First-principles data

* Au3Cu2 (C2/m): GGA-PBEsol (remark: without LO-TO splitting) ω_max(Γ) 184 cm^-1